Hg1 S1 Se1 Zn1 in R3m, no. 160, temperature: 300, mass of: Hg, mass: 112.4
functional: Boltzmann equation in r2SCAN, with Hg's mass set to 112.4
relative coherence contribution to the lattice thermal conductivity at 300 K (BTE, r2SCAN, one element's mass changed): 3.93 %
Γ_4ph/Γ_total of heat-carrying phonons at 300 K (r2SCAN, BTE, mass of one element changed): 34.7 %
phonon MFP at 50% κ_L accumulation at 300 K from the r2SCAN BTE with the atomic mass of one element modified: 16.6 nm
κ_L along a at 300 K (BTE, r2SCAN, one element's mass modified): 2.49 W/m·K
b-direction κ_ph at 300 K from the Peierls–Boltzmann equation at the r²SCAN level, with one element assigned a different atomic mass: 2.49 W/m·K
κ_ph ∥ c (300 K, phonon BTE, DFT-r2SCAN, modified mass for one element): 1.84 W/m·K

Cd4 Hg1 Te5 in I-4, no. 82, temperature: 300, mass of: Hg, mass: 112.4
functional: Boltzmann equation in r2SCAN+rVV10, with Hg's mass set to 112.4
relative coherence contribution to the lattice thermal conductivity at 300 K (BTE, r2SCAN, one element's mass changed): 6.07 %
Γ_4ph/Γ_total of heat-carrying phonons at 300 K (r2SCAN, BTE, mass of one element changed): 37.9 %
phonon MFP at 50% κ_L accumulation at 300 K from the r2SCAN BTE with the atomic mass of one element modified: 104.8 nm
κ_L along a at 300 K (BTE, r2SCAN, one element's mass modified): 2.36 W/m·K
b-direction κ_ph at 300 K from the Peierls–Boltzmann equation at the r²SCAN level, with one element assigned a different atomic mass: 2.36 W/m·K
κ_ph ∥ c (300 K, phonon BTE, DFT-r2SCAN, modified mass for one element): 2.08 W/m·K

Cd1 Cu2 S3 Si1 Te1 in Cm, no. 8, temperature: 300, mass of: S, mass: 79.0
functional: Boltzmann equation in r2SCAN+rVV10, with S's mass set to 79
relative coherence contribution to the lattice thermal conductivity at 300 K (BTE, r2SCAN, one element's mass changed): 4.00 %
Γ_4ph/Γ_total of heat-carrying phonons at 300 K (r2SCAN, BTE, mass of one element changed): 13.0 %
phonon MFP at 50% κ_L accumulation at 300 K from the r2SCAN BTE with the atomic mass of one element modified: 101.9 nm
κ_L along a at 300 K (BTE, r2SCAN, one element's mass modified): 3.21 W/m·K
b-direction κ_ph at 300 K from the Peierls–Boltzmann equation at the r²SCAN level, with one element assigned a different atomic mass: 2.92 W/m·K
κ_ph ∥ c (300 K, phonon BTE, DFT-r2SCAN, modified mass for one element): 2.86 W/m·K

Tl2HgSnTe4 in I-42m, temperature: 300, mass of: Tl, mass: 85.5
functional: Boltzmann equation in r2SCAN+rVV10, with Tl's mass set to 85.5
relative coherence contribution to the lattice thermal conductivity at 300 K (BTE, r2SCAN, one element's mass changed): 24.73 %
Γ_4ph/Γ_total of heat-carrying phonons at 300 K (r2SCAN, BTE, mass of one element changed): 24.1 %
phonon MFP at 50% κ_L accumulation at 300 K from the r2SCAN BTE with the atomic mass of one element modified: 8.5 nm
κ_L along a at 300 K (BTE, r2SCAN, one element's mass modified): 0.32 W/m·K
b-direction κ_ph at 300 K from the Peierls–Boltzmann equation at the r²SCAN level, with one element assigned a different atomic mass: 0.32 W/m·K
κ_ph ∥ c (300 K, phonon BTE, DFT-r2SCAN, modified mass for one element): 0.53 W/m·K

N6 Ti3 W1 in Cmc2₁, no. 36, temperature: 300, grain: 20, mass of: Ti, mass: 91.2
functional: Boltzmann equation in r2SCAN, with Ti's mass set to 91.2
relative coherence contribution to the lattice thermal conductivity at 300 K (BTE, r2SCAN, one element's mass changed): 11.67 %
Γ_4ph/Γ_total of heat-carrying phonons at 300 K (r2SCAN, BTE, mass of one element changed): 3.6 %
phonon MFP at 50% κ_L accumulation at 300 K from the r2SCAN BTE with the atomic mass of one element modified: 18.3 nm
κ_L along a at 300 K (BTE, r2SCAN, one element's mass modified): 5.51 W/m·K
b-direction κ_ph at 300 K from the Peierls–Boltzmann equation at the r²SCAN level, with one element assigned a different atomic mass: 2.30 W/m·K
κ_ph ∥ c (300 K, phonon BTE, DFT-r2SCAN, modified mass for one element): 6.20 W/m·K

Zn2GaO2N in Cmc21, temperature: 300, mass of: Ga, mass: 112.4
functional: Boltzmann equation in r2SCAN, with Ga's mass set to 112.4
relative coherence contribution to the lattice thermal conductivity at 300 K (BTE, r2SCAN, one element's mass changed): 0.57 %
Γ_4ph/Γ_total of heat-carrying phonons at 300 K (r2SCAN, BTE, mass of one element changed): 7.9 %
phonon MFP at 50% κ_L accumulation at 300 K from the r2SCAN BTE with the atomic mass of one element modified: 222.1 nm
κ_L along a at 300 K (BTE, r2SCAN, one element's mass modified): 34.20 W/m·K
b-direction κ_ph at 300 K from the Peierls–Boltzmann equation at the r²SCAN level, with one element assigned a different atomic mass: 37.98 W/m·K
κ_ph ∥ c (300 K, phonon BTE, DFT-r2SCAN, modified mass for one element): 43.48 W/m·K

Ag2CdGeTe4 in I-4, temperature: 300, mass of: Cd, mass: 280.0
functional: Boltzmann equation in r2SCAN, with Cd's mass set to 280
relative coherence contribution to the lattice thermal conductivity at 300 K (BTE, r2SCAN, one element's mass changed): 8.22 %
Γ_4ph/Γ_total of heat-carrying phonons at 300 K (r2SCAN, BTE, mass of one element changed): 25.9 %
phonon MFP at 50% κ_L accumulation at 300 K from the r2SCAN BTE with the atomic mass of one element modified: 80.4 nm
κ_L along a at 300 K (BTE, r2SCAN, one element's mass modified): 0.93 W/m·K
b-direction κ_ph at 300 K from the Peierls–Boltzmann equation at the r²SCAN level, with one element assigned a different atomic mass: 0.93 W/m·K
κ_ph ∥ c (300 K, phonon BTE, DFT-r2SCAN, modified mass for one element): 0.96 W/m·K

Ru1 Sn1 in P2₁3, no. 198, temperature: 300, grain: 50, mass of: Sn, mass: 72.6
functional: Boltzmann equation in r2SCAN, with Sn's mass set to 72.6
relative coherence contribution to the lattice thermal conductivity at 300 K (BTE, r2SCAN, one element's mass changed): 2.55 %
Γ_4ph/Γ_total of heat-carrying phonons at 300 K (r2SCAN, BTE, mass of one element changed): 4.3 %
phonon MFP at 50% κ_L accumulation at 300 K from the r2SCAN BTE with the atomic mass of one element modified: 21.4 nm
κ_L along a at 300 K (BTE, r2SCAN, one element's mass modified): 5.40 W/m·K
b-direction κ_ph at 300 K from the Peierls–Boltzmann equation at the r²SCAN level, with one element assigned a different atomic mass: 5.40 W/m·K
κ_ph ∥ c (300 K, phonon BTE, DFT-r2SCAN, modified mass for one element): 5.40 W/m·K